Simulation summary

Q: What does PBEsol give for a neutral O vacancy (site 3 of 3) in LiMnBO3 (space group P-6) (36-atom cell) (remark: not the ground state)?
A: The net spin magnetic moment per cell is 30 μB and the maximum local spin moment is 4.218 μB.

Task: estimate the HSE06 result for the neutral Ni vacancy (V_Ni) in WPt6Ni (space group P4/mmm, tetragonal) (supercell of 32 atoms) (remark: doubtful).
Answer: net spin magnetic moment per cell 4.731 μB